Relaxed structures from a DFT study of the reaction Zr* + 2 Zn(CH3)2(g) → [2 Zn in Zr's place]* + Zr(CH3)4(g) at a top Zr atom (originally bonded to 6 O) on bare monoclinic ZrO2(-111)

They can include metastable forms and reference structures, such as a clean host or a free molecule. Learned potentials proposed many of the starting structures, and made any amorphous part.

A slab (O72Zn2Zr35), relaxed in r2SCAN+rVV10 with the first 36 atoms held:
109
Lattice="11.9703 0 0 -4.9808 11.1149 0 0 0 27.5" pbc="T T F"
O 8.003 3.232 6
O 2.352 6.937 6
O -3.298 10.642 6
O 10.682 0.442 6.446
O 5.031 4.147 6.446
O -0.619 7.852 6.446
O 4.436 0.532 6.537
O -1.214 4.237 6.537
O 5.106 7.942 6.537
O 8.232 0.659 6.926
Zr 9.528 2.347 6.899
O 2.582 4.364 6.926
Zr 3.877 6.052 6.899
O -3.069 8.069 6.926
Zr -1.773 9.757 6.899
O 1.8 2.027 7.142
O 8.12 5.732 7.142
O 2.47 9.437 7.142
Zr 3.832 2.599 7.155
Zr -1.819 6.304 7.155
Zr 4.501 10.009 7.155
Zr 6.307 0.128 7.431
Zr 0.589 0.353 7.428
Zr 0.657 3.833 7.431
Zr 6.909 4.058 7.428
Zr 6.976 7.538 7.431
Zr 1.258 7.763 7.428
O 5.876 2.143 7.948
O 0.226 5.848 7.948
O 6.546 9.553 7.948
O -0.562 2.257 8.149
O 5.758 5.962 8.149
O 0.108 9.667 8.149
O 8.593 3.098 8.498
O 2.943 6.803 8.498
O -2.708 10.508 8.498
O 3.78 2.941 9.136
O -1.897 6.595 9.144
O 4.429 10.332 9.137
O 6.69 0.212 9.517
O 1.011 3.918 9.514
O 7.356 7.615 9.514
O 0.235 0.294 9.733
O 6.562 3.997 9.735
O 0.902 7.704 9.733
Zr 6.208 9.467 10.043
Zr 5.541 2.063 10.055
Zr -0.115 5.781 10.051
O 4.927 7.867 10.249
O 4.263 0.465 10.253
Zr -0.262 2.262 10.337
Zr 6.043 5.98 10.302
Zr 0.387 9.691 10.29
O -1.37 4.167 10.446
Zr 8.592 3.578 10.529
Zr 2.964 7.298 10.518
Zr -2.694 11.012 10.503
O 9.716 1.708 10.554
O 4.078 5.418 10.566
O -1.581 9.13 10.563
Zr 2.796 3.825 10.745
Zr 8.447 0.118 10.758
Zr -2.862 7.538 10.76
O 1.825 1.889 11.009
O 8.101 5.574 11.093
O 2.429 9.286 11.082
O 7.298 1.98 11.327
O 1.636 5.666 11.289
O -4.016 9.412 11.291
O 5.234 10.354 11.644
O 4.588 2.98 11.66
O -1.089 6.701 11.659
O 6.013 6.37 12.339
O 0.349 10.085 12.337
O -0.252 2.49 12.389
O 3.2 7.297 12.648
O 8.89 3.595 12.71
O -2.484 11.073 12.679
O 2.453 3.712 12.847
O -3.228 7.503 12.823
O 8.116 0.011 12.853
Zn -1.223 4.031 13.048
Zr 1.495 1.815 13.394
Zr 7.693 2.022 13.438
Zr 7.745 5.544 13.438
Zr 1.981 5.734 13.38
Zr 2.055 9.197 13.391
Zr -3.663 9.478 13.39
Zr 4.541 3.282 13.645
Zr 5.134 10.531 13.639
O 0.049 5.245 13.716
Zr -1.182 7.051 13.664
O 5.783 1.484 13.764
O 6.576 3.817 13.784
O 0.902 7.546 13.812
O 6.374 8.841 13.751
O 0.158 0.115 13.904
Zr 5.07 7.15 13.921
Zr -0.533 10.933 13.923
O 3.881 5.316 14.28
O -1.793 9.108 14.293
O 3.4 1.724 14.358
O -2.416 5.659 14.372
O 3.934 9.047 14.381
O 9.425 1.311 14.578
O 6.614 6.356 14.847
O 1.004 10.098 14.82
Zn 11.033 2.012 15.002
O 0.737 2.565 15.057

A slab (O72Zn2Zr35), relaxed in r2SCAN+rVV10 with the first 36 atoms held:
109
Lattice="11.9703 0 0 -4.9808 11.1149 0 0 0 27.5" pbc="T T F"
O 8.003 3.232 6
O 2.352 6.937 6
O -3.298 10.642 6
O 10.682 0.442 6.446
O 5.031 4.147 6.446
O -0.619 7.852 6.446
O 4.436 0.532 6.537
O -1.214 4.237 6.537
O 5.106 7.942 6.537
O 8.232 0.659 6.926
Zr 9.528 2.347 6.899
O 2.582 4.364 6.926
Zr 3.877 6.052 6.899
O -3.069 8.069 6.926
Zr -1.773 9.757 6.899
O 1.8 2.027 7.142
O 8.12 5.732 7.142
O 2.47 9.437 7.142
Zr 3.832 2.599 7.155
Zr -1.819 6.304 7.155
Zr 4.501 10.009 7.155
Zr 6.307 0.128 7.431
Zr 0.589 0.353 7.428
Zr 0.657 3.833 7.431
Zr 6.909 4.058 7.428
Zr 6.976 7.538 7.431
Zr 1.258 7.763 7.428
O 5.876 2.143 7.948
O 0.226 5.848 7.948
O 6.546 9.553 7.948
O -0.562 2.257 8.149
O 5.758 5.962 8.149
O 0.108 9.667 8.149
O 8.593 3.098 8.498
O 2.943 6.803 8.498
O -2.708 10.508 8.498
O 3.779 2.94 9.136
O -1.898 6.592 9.144
O 4.428 10.331 9.137
O 6.69 0.212 9.517
O 1.01 3.918 9.515
O 7.355 7.615 9.514
O 0.235 0.294 9.732
O 6.563 3.996 9.735
O 0.902 7.704 9.733
Zr 6.207 9.466 10.043
Zr 5.541 2.062 10.055
Zr -0.114 5.782 10.051
O 4.263 0.464 10.257
Zr -0.261 2.261 10.338
Zr 6.043 5.979 10.302
O 4.928 7.867 10.252
Zr 0.386 9.69 10.29
Zr 8.591 3.578 10.528
O -1.368 4.168 10.455
Zr 2.964 7.298 10.517
Zr -2.694 11.011 10.504
O 9.715 1.709 10.552
O 4.078 5.418 10.564
O -1.582 9.13 10.56
Zr 2.796 3.824 10.746
Zr 8.447 0.119 10.759
Zr -2.863 7.538 10.76
O 1.824 1.889 11.008
O 8.101 5.574 11.092
O 2.43 9.285 11.083
O 7.297 1.98 11.326
O 1.637 5.665 11.288
O -4.016 9.411 11.29
O 5.235 10.357 11.643
O 4.588 2.98 11.66
O -1.089 6.703 11.658
O 6.012 6.368 12.34
O 0.347 10.077 12.338
O -0.256 2.48 12.39
O 3.199 7.296 12.648
O 8.886 3.596 12.709
O -2.484 11.07 12.678
O 2.451 3.71 12.847
O -3.228 7.501 12.822
O 8.115 0.01 12.853
Zn -1.226 4.033 13.024
Zr 1.494 1.812 13.397
Zr 7.691 2.02 13.438
Zr 7.744 5.542 13.44
Zr 1.98 5.733 13.38
Zr 2.056 9.195 13.39
Zr -3.664 9.476 13.39
Zr 4.54 3.279 13.645
Zr 5.136 10.532 13.639
O 0.045 5.241 13.704
Zr -1.182 7.048 13.663
O 6.374 8.84 13.748
O 5.781 1.482 13.759
O 6.575 3.815 13.788
O 0.903 7.543 13.818
O 0.159 0.113 13.904
Zr 5.067 7.148 13.922
Zr -0.534 10.928 13.924
O 3.879 5.316 14.281
O -1.792 9.107 14.294
O 3.4 1.721 14.358
O -2.417 5.66 14.375
O 3.935 9.045 14.38
O 9.425 1.314 14.575
O 6.613 6.356 14.848
O 1.005 10.097 14.819
Zn 11.03 2.023 14.997
O 0.739 2.564 15.058

A slab (O72Zn2Zr35), relaxed in r2SCAN+rVV10 with the first 36 atoms held:
109
Lattice="11.9703 0 0 -4.9808 11.1149 0 0 0 27.5" pbc="T T F"
O 8.003 3.232 6
O 2.352 6.937 6
O -3.298 10.642 6
O 10.682 0.442 6.446
O 5.031 4.147 6.446
O -0.619 7.852 6.446
O 4.436 0.532 6.537
O -1.214 4.237 6.537
O 5.106 7.942 6.537
O 8.232 0.659 6.926
Zr 9.528 2.347 6.899
O 2.582 4.364 6.926
Zr 3.877 6.052 6.899
O -3.069 8.069 6.926
Zr -1.773 9.757 6.899
O 1.8 2.027 7.142
O 8.12 5.732 7.142
O 2.47 9.437 7.142
Zr 3.832 2.599 7.155
Zr -1.819 6.304 7.155
Zr 4.501 10.009 7.155
Zr 6.307 0.128 7.431
Zr 0.589 0.353 7.428
Zr 0.657 3.833 7.431
Zr 6.909 4.058 7.428
Zr 6.976 7.538 7.431
Zr 1.258 7.763 7.428
O 5.876 2.143 7.948
O 0.226 5.848 7.948
O 6.546 9.553 7.948
O -0.562 2.257 8.149
O 5.758 5.962 8.149
O 0.108 9.667 8.149
O 8.593 3.098 8.498
O 2.943 6.803 8.498
O -2.708 10.508 8.498
O 3.791 3.002 9.137
O -1.868 6.697 9.137
O 4.463 10.388 9.132
O 6.696 0.233 9.501
O 1.052 3.923 9.505
O 7.371 7.622 9.519
O 0.261 0.31 9.745
O 6.572 4.019 9.746
O 0.903 7.715 9.723
Zr 5.531 2.076 10.049
O 4.235 0.482 10.114
O -1.412 4.176 10.145
Zr -0.118 5.776 10.062
Zr 6.211 9.477 10.052
O 4.922 7.883 10.188
Zr -0.255 2.298 10.272
Zr 6.049 5.999 10.303
Zr 0.394 9.704 10.285
Zr 8.631 3.615 10.527
Zr 2.956 7.324 10.507
Zr -2.671 11.039 10.512
O 4.108 5.44 10.643
Zr 8.448 0.145 10.729
O 9.748 1.739 10.662
O -1.542 9.142 10.69
Zr 2.795 3.852 10.758
Zr -2.844 7.529 10.766
O 2.457 9.319 11.014
O 1.848 1.911 11.073
O 8.131 5.592 11.099
O 7.279 1.991 11.302
O 1.654 5.689 11.28
O -4.006 9.405 11.305
O 4.546 2.929 11.693
O -1.144 6.563 11.676
O 5.226 10.331 11.666
O -0.131 2.842 12.203
O 0.46 10.473 12.235
O 6.152 6.543 12.322
O 8.884 3.623 12.726
O 3.345 7.377 12.652
O -2.416 11.113 12.665
O 8.083 0.037 12.795
O 2.459 3.862 12.892
O -3.159 7.515 12.886
O 0.851 7.752 12.961
Zr 2.11 9.315 13.286
Zr 1.403 1.929 13.358
Zr 7.604 2.053 13.381
Zr 7.882 5.558 13.395
Zr 2.114 5.884 13.362
Zr -3.634 9.534 13.36
Zn 10.498 2.733 13.514
O 6.538 3.921 13.604
Zr -1.044 7.253 13.613
O 0.189 0.252 13.673
Zr 4.509 3.378 13.66
Zr 5.138 10.656 13.66
Zr 5.216 7.245 13.922
Zr -0.525 11.042 13.854
O 5.744 1.604 14.029
O 6.463 8.973 13.952
O -1.727 9.167 14.239
O 3.272 1.834 14.344
O 3.976 5.428 14.275
O 9.383 1.424 14.357
O -2.114 5.632 14.416
O 3.966 9.138 14.355
O 0.531 6.015 14.612
O 0.943 10.001 14.725
O 0.206 2.896 14.755
O 6.765 6.358 14.812
Zn -0.599 4.55 14.968
